Simulation summary

According to DFT (r2SCAN), Ir1 O6 Sc2 [P4₂/mnm] has a density of 5.98 g/cm³, an energy above competing phases of 47 meV/atom and a cohesive energy of 6.00 eV/atom.
At the r²SCAN+rVV10 level, Ag3 Ba2 Bi4 Mg1 [P4̄m2] shows a density of 8.25 g/cm³, a cohesive energy of 3.15 eV/atom and a states at Fermi level of 0.11 per eV per atom.
According to DFT (r2SCAN), Y6Te2S [P21/c] has a density of 5.35 g/cm³, an energy above competing phases of 42 meV/atom, a cohesive energy of 4.75 eV/atom and a states at Fermi level of 0.48 per eV per atom.
According to r²SCAN+rVV10, Tl3VSe4 [I-43m] has a density of 7.05 g/cm³, an energy above competing phases of -47 meV/atom and a cohesive energy of 3.48 eV/atom.
According to DFT (r2SCAN), Be2 C1 [Fm3̄m] has a density of 2.47 g/cm³, an energy above competing phases of -289 meV/atom and a cohesive energy of 5.36 eV/atom. As measured, it has a density of 2.4 g/cm³ and a cohesive energy of 5.12 eV per atom (cubic, atomization energy from thermochemical data at 298 K).
According to r²SCAN+rVV10, Cl6 Hg3 Te2 Zr1 [P2₁/c] has a density of 5.53 g/cm³, an energy above competing phases of -44 meV/atom and a cohesive energy of 3.02 eV/atom.
According to DFT (r2SCAN), Na6 O6 Te1 [R3̄] has a density of 3.57 g/cm³, an energy above competing phases of -31 meV/atom and a cohesive energy of 3.63 eV/atom.
At the r²SCAN+rVV10 level, As1 Cd1 Sb1 [C2] shows a density of 6.12 g/cm³, an energy above competing phases of 27 meV/atom and a cohesive energy of 2.47 eV/atom.
According to DFT (r2SCAN), Y4HfN4 [I4/m] has a density of 6.93 g/cm³, an energy above competing phases of 82 meV/atom, a cohesive energy of 6.35 eV/atom and a states at Fermi level of 0.41 per eV per atom.
According to DFT (r2SCAN), Hf1 O1 Zr1 [P2₁/c] has a density of 10.16 g/cm³, an energy above competing phases of 23 meV/atom, a cohesive energy of 6.90 eV/atom and a states at Fermi level of 0.28 per eV per atom.
According to r²SCAN+rVV10, Bi1 La1 Te1 [P4/nmm] has a density of 8.07 g/cm³, an energy above competing phases of -90 meV/atom, a cohesive energy of 4.50 eV/atom and a states at Fermi level of 0.14 per eV per atom.
At the rev-vdW-DF2 level, Cu1 Hf1 [P2₁/m] (spin-paired calculation) shows a density of 11.99 g/cm³ and a states at Fermi level of 0.894 per eV per atom.
According to DFT (r2SCAN), As1 Rh4 Zn3 [Im3̄m] has a density of 10.57 g/cm³, an energy above competing phases of 32 meV/atom, a cohesive energy of 4.11 eV/atom and a states at Fermi level of 0.24 per eV per atom.
At the r²SCAN+rVV10 level, KCu4Sb2 [R-3m] shows a density of 6.29 g/cm³, an energy above competing phases of 11 meV/atom, a cohesive energy of 3.45 eV/atom and a states at Fermi level of 0.24 per eV per atom.
At the DFT (r2SCAN) level, Ca1 F7 Rb1 Zr1 [Cmcm] shows a density of 3.55 g/cm³, an energy above competing phases of -1 meV/atom and a cohesive energy of 5.43 eV/atom.
According to DFT (r2SCAN), In1 Sb1 Se1 [C2/m] has a density of 5.54 g/cm³, an energy above competing phases of 121 meV/atom and a cohesive energy of 2.82 eV/atom.
At the DFT (r2SCAN) level, ScPb3 [Pm-3m] shows a density of 10.12 g/cm³, an energy above competing phases of 97 meV/atom, a cohesive energy of 3.28 eV/atom and a states at Fermi level of 0.71 per eV per atom.
At the r²SCAN+rVV10 level, Y5CdTe4 [I4/m] shows a density of 6.10 g/cm³, an energy above competing phases of 13 meV/atom, a cohesive energy of 4.62 eV/atom and a states at Fermi level of 0.35 per eV per atom.
According to DFT (r2SCAN), Cu2AlBSe4 [I-4] has a density of 5.20 g/cm³, an energy above competing phases of 35 meV/atom and a cohesive energy of 3.92 eV/atom.
According to DFT (r2SCAN), Ba1 Nd2 O4 [Pnma] has a density of 6.76 g/cm³ and an energy above competing phases of -21 meV/atom.
According to DFT (r2SCAN), Ga1 Gd3 O1 [Pm3̄m] has a density of 8.61 g/cm³, an energy above competing phases of 55 meV/atom, a cohesive energy of 5.03 eV/atom and a states at Fermi level of 0.41 per eV per atom.
According to DFT (r2SCAN), Ba1 C2 [C2/c] has a density of 3.77 g/cm³. Experimentally, Ba1 C2 (I4/mmm) has a density of 3.9 g/cm³ (X-ray density).
According to r²SCAN+rVV10, As1 K1 Sn1 [P6₃mc] has a density of 4.16 g/cm³, an energy above competing phases of -36 meV/atom and a cohesive energy of 2.99 eV/atom.
According to DFT (r2SCAN), Ag2 Pd6 S1 [Fm3̄m] has a density of 10.20 g/cm³, an energy above competing phases of -10 meV/atom, a cohesive energy of 3.86 eV/atom and a states at Fermi level of 0.30 per eV per atom.